DFT results

Au2BiO4Sc in P-3m1
functional: MACE-MPA-0 (machine-learned potential)
K_0: 99 GPa